Computed values

A surface Zn atom (bonded to 4 O; 1.3 Å below the adsorbate-free surface's top heavy atom; one of 2 alike) beside the adsorbed product of the step O-H* + Ti(OiPr)4 → O-Ti(OiPr)3* + iPrOH on hydroxylated wurtzite ZnO(0001), with 5.6 bridging OH per nm² (coverage 0.92 per nm²) was studied in PBEsol ΔSCF on r²SCAN+rVV10 geometries (remark: its lab check passed, but had no case like this; the slab has an unscreened polarization field; the slab's own field lowers the top's lines by roughly 0.2 eV against the substrate's; its calibration, in a metal, may not carry over; the product may have lower forms), where its Zn 2p3/2 core ionization energy (relative to the vacuum level of the surface with no adsorbate, calibrated using one experimental peak) equals 1024.56 eV.